First-principles data

Within ωB97X-D3(BJ), the transition state of the gas-phase protolysis SiH3N(CH3)2 + (CH3)3CNH2 → SiH2(N(CH3)2)(NHC(CH3)3) + H2 (singlet-state reaction) is found to have a forming H-H bond distance of 1.11 angstrom and a Mayer bond order (MBO) of the H–H bond being formed of 0.45.
Si on Zr's site next to Si on Zr's site in monoclinic ZrO2 (P21/c) (charge -1, spin 1/2, about C1 symmetry, nucleus: Zr with 7 O at 2.02 to 2.29 Å, 3.26 Å from the atom with the most spin) was studied in r2SCAN on HSE06 geometries (remark: not checked against measurements; this charge is never the stable one), where its ⁹¹Zr quadrupole coupling constant C_Q equals 23.2 MHz.
An O atom (bonded to 1 In, 1 Ga and 2 Zn at 1.85 to 2.30 Å) in amorphous In-Ga-Zn oxide (In:Ga:Zn = 2:1:3) (defect-free, quenched sample 7) was studied in LAK on r2SCAN geometries (remark: such values missed their lab check; a learned potential made the glass), where its ¹⁷O C_Q equals 1.75 MHz.
Within r²SCAN, the H-N pair (H_i–N_O) in ferroelectric orthorhombic hafnium dioxide (charge +2, at a 3-fold site of O, C1 symmetry, atom: the defect's H, with 1 N as neighbours) is found to have a largest eigenvalue of the on-site force-constant matrix (all other atoms held fixed) of 40.8 eV/Å², an intermediate principal value of the onsite force-constant tensor Φ_ii (all other atoms clamped) of 6.44 eV/Å², a self-force constant along the softest principal axis with the rest of the lattice frozen of 2.75 eV/Å² and a ΔZPE (H − D, harmonic approximation) of 97 meV.
Within harmonic transition-state theory on rev-vdW-DF2, the reaction Mo(CH2CHCH2)Cp(CO)2* → Mo(CH2CHCH)Cp(CO)2* + H* on Mo(110) precovered with 9.1 CO per nm² (surface cell area 1.75 nm²) (remark: this method missed its lab check on clean surfaces' barriers; may be too fast, as any rise to the separated fragments isn't counted) is found to have a log10(k_f/s⁻¹) at 200 °C of 9.5, a log10(k_f/s⁻¹) at 300 °C of 10.3 and a log10(k_f/s⁻¹) at 400 °C of 10.8.
Within RPBE on r2SCAN+rVV10 geometries, a polar Pca2_1 Hf0.5Zr0.5O2(001) slab between the (110) faces of two molybdenum electrodes shorted together (8 cation planes thick, ordered alloy, epitaxially strained bcc Mo, ideally abrupt interfaces, single polar domain, polarization with cubic fluorite as zero, directed toward the top, extra O atom between bottom-counted cation planes 7 and 8, one per 79 Å², neutral) (remark: not checked against measurements; the defect may be spread over several sites) is found to have an uncorrected E_form of the added O (reference O2, 0 K) of -2.30 eV.
the reaction Hf(MeCp)2* + H* → Hf(MeCp)* + MeCpH* on Si-terminated HfSi(210) (axes b < c < a) (MeCpH: 1-methylcyclopentadiene) was studied in harmonic transition-state theory on r2SCAN+rVV10//rev-vdW-DF2 (remark: the same calculation in rev-vdW-DF2 missed its lab check on barriers; a lower minimum lies just before the saddle; only an estimate, as no saddle converged), where its log10 of the forward rate constant in s⁻¹ at 200 °C, per site at unit coverages equals 4.8, its log10 of the forward rate constant in s⁻¹ at 300 °C, per site at unit coverages equals 6.3 and its log10 of the forward rate constant in s⁻¹ at 400 °C, per site at unit coverages equals 7.3.
an extra Ar atom in amorphous TiN (in one cell, at the most stable site, with nearby atoms Ti 2.44, Ti 2.61, Ti 2.64, N 2.69 Å away) was studied in r²SCAN (remark: a most stable site has a host atom moved to another place, and a lower one may have been missed; a learned potential made the glass), where its Bader charge on Ar equals -0.14 e, its approximate partial atomic volume of argon equals 7.7 Å3 and its max. host atom displacement (Ti moves most) equals 5.62 angstrom.
Within r2SCAN+rVV10, a Mg atom (in C5H5Mg; bonded to 5 C, and to 3 Pd of the surface) of reacted MgCp2 (split into C5H5Mg (on Pd) and C5H5 (on Pd)) on Pd(111) (clean surface) (coverage = 0.95/nm2) (remark: other products may be lower) is found to have a minimum bond distance r_min(Mg–C) of 2.33 angstrom, a longest Mg–C bond length of 2.34 angstrom, a min. Mg-Pd bond length (to surface) of 2.61 angstrom, a longest Mg–Pd bond length to the surface of 2.71 angstrom and a perpendicular height above the outermost heavy atom of the adsorbate-free substrate of 2.1 angstrom.
A Zn-on-Al substitution (Zn_Al) in Al2SbAs (P-4m2, no. 115) (alloy with an ordered atomic arrangement) was studied in HSE06 (remark: spin-orbit coupling matters here, and is left out; may be too deep; not converged with the cell's size; not checked against measurements), where its (0/−) level relative to the valence band maximum equals 0.29 eV and its (0/−) level's depth below the conduction band minimum equals 1.05 eV.
The etch step (*C)3CH + CF3(g) → (*C)3C• + CHF3(g) (CF3• taking H) on diamond(111) with one H on each top C atom (0.88 nm² surface cell) was studied in HSE06-D3(BJ)//r2SCAN+rVV10 with a CCSD(T) cluster correction (remark: not checked against measurements), where its E_ads = E(surface + reactant) − E(surface) − E(reactant) equals -0.14 eV, its ΔE_rxn with reactants and products at infinite separation equals -0.25 eV, its ΔE (separated reactants → adsorbed products) equals -0.49 eV and its E_des of the gaseous product equals 0.24 eV.
Ti on B's site in cubic BAs (F-43m) (in its lowest form at each charge) was studied in HSE06 (remark: not checked against measurements), where its hydrostatic strain-induced shift in formation energy for charge state q = 0 at ΔV/V = -1.5% equals 288 meV, its hydrostatic strain-induced shift in formation energy for charge state q = 0 at ΔV/V = +1.5% equals -281 meV, its E_f(ε) − E_f(0) for charge state q = 0, biaxial strain ε = -2% in the (001) plane, most favorable orientation equals 465 meV, its E_f(ε) − E_f(0) for charge state q = 0, biaxial strain ε = +2% in the (001) plane, most favorable orientation equals -649 meV, its change in defect formation energy at -1% strain under uniaxial stress along [110] for charge state 0, most favorable orientation equals 113 meV and its change in defect formation energy at +1% strain under uniaxial stress along [110] for charge state 0, most favorable orientation equals -158 meV.
The reaction O-H* + O-Ga(OH)2* → (O)2Ga(OH)* + H2O (condensation; following O-H* + GaMe3 → O-GaMe2* + CH4 and then O-GaMe2* + H2O → O-GaMe(OH)* + CH4 and then O-GaMe(OH)* + H2O → O-Ga(OH)2* + CH4; the grafted Ga is bonded to one O and one OH of the surface) on hydroxylated α-Al2O3(0001), with 15.3 bridging OH per nm² (1.37 nm² supercell) was studied in HSE06-D3(BJ)//r2SCAN+rVV10 (remark: not checked against measurements; the path ends above the lowest product, and the step's own rise may be far lower), where its largest energy rise from any state to any later state along the reaction coordinate, including product desorption equals 1.14 eV.
Within r2SCAN+rVV10, a polar Pca2_1 Hf0.5Zr0.5O2(001) slab between the O faces of two RuO2(100) electrodes shorted together (8 cation planes thick, ordered alloy, rutile RuO2 strained to fit the film, abrupt single-domain model, polarization counted from cubic fluorite, with 1/2 N added for each outermost cation at its top interface, polarized toward the top interface) (remark: the same calculation in HSE06 missed its lab check; sensitive to spin) is found to have an n-type SBH (polarization away from the interface) of 3.71 eV, an n-type SBH (polarization into the interface) of 3.36 eV, a Schottky barrier for holes Φ_Bp (P away from the contact) of 0.96 eV and a hole injection barrier at the electrode to which the polarization points of 1.31 eV.
The N-B pair (N_O–B_Si) in hafnon (hafnium(IV) silicate) (most stable geometry for each charge state) was studied in HSE06 (remark: the pair may not be bound; the supercell may bias an open shell's anisotropy; not checked against measurements), where its thermodynamic transition level ε(-1/-2) relative to the valence band maximum at a hydrostatic volumetric strain of -1.5% equals 3.591 eV, its thermodynamic transition level ε(-1/-2) relative to the valence band maximum at a hydrostatic volumetric strain of +1.5% equals 3.494 eV, its (-1/-2) charge transition level above the VBM at -2% biaxial strain in the (001) plane equals 3.553 eV, its (-1/-2) charge transition level above the VBM at +2% biaxial strain in the (001) plane equals 3.500 eV, its ε(-1/-2) − E_VBM for the lowest-energy orientation under [100] uniaxial stress at -1% strain equals 3.569 eV and its ε(-1/-2) − E_VBM for the lowest-energy orientation under [100] uniaxial stress at +1% strain equals 3.555 eV.
The H-Mn pair (H_i–Mn_Ga) in gallium mononitride (GaN) (charge +1, spin 2, about Cs symmetry, nucleus: Mn with 4 N at 1.89 to 2.43 Å, 1 H at 1.94 Å and 2 Ga at 2.72 Å, part of the defect and with the most spin) was studied in r2SCAN on HSE06 geometries (remark: not checked against measurements), where its e²Qq/h (⁵⁵Mn) equals -80.0 MHz.
SiH3SiHSiH3 on the Si-terminated (10-12) surface of TaSi2 precovered with 9.2 Cl/nm² (surface cell area 1.53 nm²) was studied in r2SCAN+rVV10//rev-vdW-DF2 (remark: the same calculation in rev-vdW-DF2 missed its lab check on clean surfaces; the surface itself rearranges; the layer rearranges into a higher form than its reference, and a lower one may exist; the layer has a lower arrangement that the search missed; may include a further rebuilding of the surface; the layer is metastable), where its formation energy with SiH4(g) and H2(g) as reference states equals 0.66 eV.
The reaction Si-Si + HCl → Si-Cl + H-Si of one molecule with one Si-Si bond in silicon-rich hydrogenated amorphous silicon nitride (SiN:H) with 13% H (modelled as Si52N56H16) (mean over 3 typical bonds) was studied in rev-vdW-DF2 on r2SCAN+rVV10 geometries (remark: the same calculation in r2SCAN+rVV10 missed its lab check on reaction energies; the glass is a bond-switching model; many such bonds gave no path; at some sites the attacked bond doesn't fully break), where its reaction energy relative to the gas-phase molecule and the pristine glass (negative = exothermic) equals 0.96 eV.
Within r²SCAN, an O atom (bonded to 4 Ga; 2.99 Å from the defect) at interstitial H (charge +1; as a hydroxyl; nearest metals Ga at 2.3 Å, Ga at 2.6 Å, Ga at 2.7 Å, Ga at 2.7 Å and Ga at 2.9 Å) in amorphous Ga2O3 (remark: such values missed their lab check; a learned potential made the glass) is found to have a ¹⁷O C_Q of -2.41 MHz and a quadrupole asymmetry parameter η of 0.46.
Within PBEsol on HSE06 geometries, the S-Pt pair (S_Si–Pt_Si) in elemental silicon (Si) (charge 0, spin 1, about C3v symmetry, nucleus: Si with 1 Pt at 2.32 Å and 3 Si at 2.34 to 2.36 Å, 2.32 Å from the atom with the most spin, mean of 3 alike) (remark: the ground state is unsure; a mean over unlike nuclei or directions; not a gapped ground state in this method; sensitive to the k-mesh; rough, as it's sensitive to the k-mesh; the isotropic part lacks core polarization) is found to have an A_iso(²⁹Si) of -23.7 MHz and an anisotropic part b of the silicon-29 hyperfine interaction (where A∥ = a + 2b) of -4.94 MHz.
Within LAK on r2SCAN geometries, a Ga atom (with a share of the trapped electrons; neighbours O at 1.88, 1.88 and 1.90 Å; nearest metal In at 2.68 Å; 1.61 Å from the defect) at an O vacancy holding one H (charge -1; as H on metal; the missing O was bonded to 1 In and 2 Ga; nearest metals Ga at 1.6 Å, In at 1.7 Å, Ga at 2.1 Å, In at 3.5 Å and In at 3.6 Å) in amorphous InGaZnO_x (In/Ga/Zn molar ratio 4/1/1) (remark: such values missed their lab check; a learned potential made the glass; it may ionize in a larger cell; metals trap two of the electrons, and in HSE06 such forms are almost never as stable as charge +1; the sign means little, as η is near 1) is found to have a gallium-71 quadrupolar coupling C_Q of 11.9 MHz and a quadrupole asymmetry parameter η of 0.98.
The reaction In-O + H2S → In-SH + H-O of one molecule with one In-O bond in InGaZnO4 in the amorphous state (at one 2.07 Å bond picked for a low transition state and for a low product, with the attacked In bonded to 5 O, and the leaving O to 1 Zn, 2 Ga and 1 In at angles of 93°, 117° and 129° to the bond) was studied in r2SCAN on r2SCAN+rVV10 geometries (remark: the same calculation in r2SCAN+rVV10 missed its lab check on reaction energies; a learned potential made the glass; other bonds change too; the search is unsure in glasses with a metal; the molecule splits at another bond first; the attacked bond doesn't fully break), where its reaction energy relative to the gas-phase molecule and the pristine glass (negative = exothermic) equals 0.03 eV.
Within LAK on r2SCAN geometries, Nb-doped In2O3 (Ia-3, 4.8×10²⁰ cm⁻³, 1.56% of In sites substituted) (periodic supercell, dopant charge state q = 0, site next to 6 O, undoped r2SCAN cell parameters, site point group 2, SOC not included) (remark: not checked against measurements) is found to have an energy shift upon doping of the lowest component of the split valence band maximum of -0.197 eV, a share of the valence-band-edge spectral weight in the lowest split level of 20 %, a doping-induced shift of the second-lowest sublevel of the split valence band edge of -0.001 eV and a spectral weight (SW) of the second lowest of the levels split from the top of the valence band of 75 %.
Within HSE06, the W-Sr pair (W_Hf–Sr_Hf) in hafnium zirconate (HfZrO4) (Pc, no. 7) (polar orthorhombic phase, Hf and Zr in alternate (001) planes, charge +1, spin 1/2, about C1 symmetry, nucleus: Zr with 7 O at 2.03 to 2.29 Å, 4.02 Å from the atom with the most spin) (remark: this charge is never the stable one; the isotropic part is numerically unsure by about 3 MHz; the isotropic part lacks core polarization) is found to have an isotropic hyperfine parameter a for zirconium-91 of -15.9 MHz.
Within PBEsol on rescaled r2SCAN geometries, a free-standing 2.93 nm thick (001) film of TaAs (I41md) (20 atomic layers, unlike faces with the top one Ta-terminated, 300 K, current along the more conductive in-plane <100> axis) (remark: not checked against measurements) is found to have a conductance per unit width in the ballistic limit (Fermi energy shifted by -0.2 eV) of 12.8 G₀/nm, a conductance per unit width in the ballistic limit (Fermi energy shifted by -0.1 eV) of 12.1 G₀/nm, a conductance per unit width in the ballistic limit (Fermi energy shifted by +0.1 eV) of 6.96 G₀/nm and a conductance per unit width in the ballistic limit (Fermi energy shifted by +0.2 eV) of 6.29 G₀/nm.
the gas-phase dissociation SbCl2(NHtBu) → SbCl(NHtBu) + Cl was studied in PBE0-D3(BJ)//ωB97X-D3(BJ) (remark: not checked against measurements), where its BDE at 0 K equals 3.49 eV.
Within DD-RSH-CAM, a Zr-on-Zn substitution (Zr_Zn) in magnesium zinc selenide (MgZn7Se8) (F-43m, no. 216) (ordered-alloy cell, site 4b, Se coordination number 4, mean interatomic distance to these Se atoms 2.47 Å) is found to have a spectral width of the emission at T = 300 K (h⁺ capture, initial q = +1) of 0.33 eV.
Ga diffusing by the vacancy mechanism in niobium disilicide (NbSi2) (P6_222, no. 180) (replacing silicon, with a silicon-site vacancy as its partner) was studied in RPBE on r2SCAN geometries (remark: the same calculation in r2SCAN missed its lab check), where its activation energy of diffusion at a fixed vacancy concentration equals 0.69 eV.
the reactant complex of the gas-phase insertion Ta(CH3)3Cl2 + SiCl2 → Ta(SiCl2CH3)(CH3)2Cl2 (singlet) was studied in ωB97M-V//ωB97X-D3(BJ) (remark: not checked against measurements), where its enthalpy minus the summed enthalpies of the isolated reactants, all at 298 K equals -15.2 kJ/mol.
Within ωB97X-D3(BJ), the transition state for protolytic elimination of HBr from WBr5 + CH3CH(CH3)OH to form W(CH3CH(CH3)O)Br4 in the gas phase (on the doublet potential energy surface) is found to have a breaking W–Br bond length of 2.76 angstrom, a Mayer bond order of the breaking W–Br bond of 0.51, a breaking H–O bond length of 1.38 angstrom, a Mayer bond order of the breaking H–O bond of 0.22, a r(W–O) for the bond being formed of 1.93 angstrom and a MBO of the forming W–O bond of 0.90.
Within rev-vdW-DF2, AlH(CH3) adsorbed on Al-terminated Al3Ti(110) precovered with 15.0 F per nm² (1.4 nm² cell) (remark: this method missed its lab check on clean surfaces; the surface itself rearranges; the layer has a lower arrangement that the search missed; may include a further rebuilding of the surface; it binds differently on the clean surface) is found to have a ΔE_ads relative to the clean surface (positive = weaker adsorption) of -0.07 eV.
Within DD-r2SCAN, the Na-Ga pair (Na_i–Ga_Si) in α-quartz silicon(IV) oxide (most stable geometry for each charge state) (remark: not checked against measurements) is found to have a (+/0) level relative to the valence band maximum of 2.25 eV, a shift per unit pressure of the (+1/0) defect level measured from the valence band edge, E_T − E_V of 36 meV/GPa and a pressure coefficient of the depth of the (+1/0) charge transition level below the conduction band edge of 93 meV/GPa.